Simulation summary

MoTiTe₃F (space group P3m1)
functional: r2SCAN+rVV10
calculated band gap Eg: 0.43 eV

Gd₂GeO₅ (space group P2₁/c)
functional: DFT-r2SCAN
heat capacity per unit mass at constant volume and 298 K: 0.334 J g⁻¹ K⁻¹

mitrofanovite Pt₃Te₄
functional: PBEsol + spin-orbit coupling
temperature coefficient of resistivity at 300 K: 0.35 % per K
electrical resistivity at 77 K: 3.3 μΩ·cm
300 K resistivity of a 8 nm line along the most conductive of the three axes: 31 μΩ·cm
current-weighted carrier mean free path ℓ (300 K): 12 nm
Drude relaxation time at 300 K: 15 fs
κel at 300 K from the Wiedemann–Franz relation: 43 W/m-K

EuCl2 (space group Pnma)
functional: r2SCAN+rVV10
single-axis rms displacement u_rms (Eu, 298 K): 0.120 angstrom
single-axis rms displacement u_rms (Cl, 298 K): 0.124 angstrom

rhombohedral perovskite AlBiO₃
functional: DFT-r2SCAN
rms displacement of O along one axis at 0 K: 5.5 pm
rms displacement of O along one axis at 300 K: 7.7 pm
rms displacement of Al along one axis at 0 K: 4.3 pm
rms displacement of Al along one axis at 300 K: 6.4 pm
rms displacement of Bi along one axis at 0 K: 3.2 pm
rms displacement of Bi along one axis at 300 K: 7.8 pm

Ca₄Te₂SeS (space group P2/m)
functional: r2SCAN+rVV10
remark: without LO-TO splitting
maximum zone-center phonon frequency (no LO-TO splitting): 252 1/cm

TaHfO₃N (space group P2₁), T/K = 300
functional: DFT-r2SCAN
phononic part of the thermal conductivity: 13 W/m-K
kL (no isotope scattering): 13 W/m-K
lattice thermal conductivity at a crystallite size of 100 nm: 7.9 W/m-K
lattice heat diffusivity: 4.8 mm²/s
isochoric volumetric heat capacity: 2.72 MJ/(m³ K)
heat-capacity-weighted anharmonic linewidth (% of frequency): 1.2

cubic double perovskite lead scandium tantalum oxide, p-type carriers
functional: r2SCAN + spin-orbit coupling
maximum PF/τ at 300 K: 34 ×10¹⁰ W/(m K² s)
maximum PF/τ at 600 K: 80 ×10¹⁰ W/(m K² s)
maximum PF/τ at 900 K: 110 ×10¹⁰ W/(m K² s)

Sc₂BaF₈ (space group C2/m), electrons as charge carriers
functional: r2SCAN + spin-orbit coupling
remark: The electrons are so heavy that they may hop rather than move in bands, which the calculation assumes
S (300 K, doping 1e+18 cm⁻³): -763 μV K⁻¹
S (300 K, doping 1e+19 cm⁻³): -564 μV K⁻¹
S (300 K, doping 1e+20 cm⁻³): -366 μV K⁻¹
S (300 K, doping 1e+21 cm⁻³): -167 μV K⁻¹

thallous arsenate (Tl₃AsO₄) (space group P6₃)
functional: DFT-r2SCAN
highest longitudinal piezoelectric constant e: 0.56 C/m2
maximum d33 over all directions: 20.2 pC/N
largest shear component of the piezoelectric strain tensor: 18.4 pC/N
hydrostatic piezoelectric strain coefficient (magnitude): 12.9 pC/N
largest longitudinal piezoelectric voltage constant: 126 mV m/N
(k_t²)_max: 6.4 %

InZn₂AgTe₄ (space group I4̄2m)
functional: r2SCAN+rVV10
u_rms,∥c(Ag, 298 K): 0.153 angstrom
rms displacement of Ag perpendicular to c at 298 K: 0.161 angstrom
u_rms,∥c(Zn, 298 K): 0.136 angstrom
rms displacement of Zn perpendicular to c at 298 K: 0.135 angstrom
u_rms,∥c(In, 298 K): 0.117 angstrom
rms displacement of In perpendicular to c at 298 K: 0.127 angstrom

Zn₂BaO₃ (space group Immm), p-type carriers
functional: r2SCAN + spin-orbit coupling
S (900 K, doping 1e+18 cm⁻³): 747 μV K⁻¹
S (900 K, doping 1e+19 cm⁻³): 549 μV K⁻¹
S (900 K, doping 1e+20 cm⁻³): 351 μV K⁻¹
S (900 K, doping 1e+21 cm⁻³): 163 μV K⁻¹

SrMg2(PO4)2 (space group P-3)
functional: DFT-r2SCAN
u_rms,∥c(O, 298 K): 0.120 angstrom
rms displacement of O perpendicular to c at 298 K: 0.124 angstrom

Tm2Sn2O7 (space group Fd-3m)
functional: DFT-r2SCAN
vibrational frequency with the highest IR intensity: 343 1/cm
integrated IR intensity (strongest peak): 3829 km/mol
total intensity of the IR-active modes: 8032 km/mol
largest ωLO among the polar modes: 711 1/cm

Sb2TeS2 (space group R-3m), electrons
functional: HSE06 + spin-orbit coupling
S (900 K, doping 1e+18 cm⁻³): -580 μV K⁻¹
S (900 K, doping 1e+19 cm⁻³): -456 μV K⁻¹
S (900 K, doping 1e+20 cm⁻³): -267 μV K⁻¹
S (900 K, doping 1e+21 cm⁻³): -124 μV K⁻¹

Heusler PbPd₂Y
functional: DFT-r2SCAN
single-axis rms displacement u_rms (Y, 0 K): 0.042 angstrom
single-axis rms displacement u_rms (Pd, 0 K): 0.053 angstrom
single-axis rms displacement u_rms (Pb, 0 K): 0.035 angstrom